Calculated properties

Y<sub>2</sub>Sc in Cm, no. 8 was studied in r2SCAN, where its average net Bader charge per Sc atom equals -0.09 e. Within r2SCAN, LaY3Ru in P-1 is found to have an average net Bader charge per La atom of 0.45 e, an average net Bader charge per Y atom of 0.73 e and an average net Bader charge per Ru atom of -2.56 e. Ba3Ga2SnO8 in P-3m1 was studied in r2SCAN, where its average net Bader charge per Ba atom equals 1.59 e, its average net Bader charge per Ga atom equals 1.88 e, its average net Bader charge per Sn atom equals 2.59 e and its average net Bader charge per O atom equals -1.39 e. Sc<sub>5</sub>Mg<sub>4</sub>Hf in P4/mmm, no. 123 was studied in r2SCAN, where its average net Bader charge per Sc atom equals 0.86 e, its average net Bader charge per Mg atom equals -0.69 e and its average net Bader charge per Hf atom equals -1.55 e. Within r2SCAN+U+rVV10, Cs<sub>2</sub>VBr<sub>5</sub> in I4mm, no. 107 is found to have an average net Bader charge per Cs atom of 0.85 e, an average net Bader charge per V atom of 1.61 e and an average net Bader charge per Br atom of -0.66 e. Within r2SCAN+rVV10, Tl2SiS3 in C2/m is found to have an average net Bader charge per Tl atom of 0.64 e, an average net Bader charge per Si atom of 2.68 e and an average net Bader charge per S atom of -1.32 e. Tl2InPaS5 in Cmc21 was studied in r2SCAN+rVV10, where its average net Bader charge per Tl atom equals 0.62 e, its average net Bader charge per In atom equals 1.34 e, its average net Bader charge per Pa atom equals 2.33 e and its average net Bader charge per S atom equals -0.98 e. NbMo<sub>4</sub> in C2/m, no. 12 was studied in r2SCAN, where its average net Bader charge per Nb atom equals 0.55 e and its average net Bader charge per Mo atom equals -0.14 e.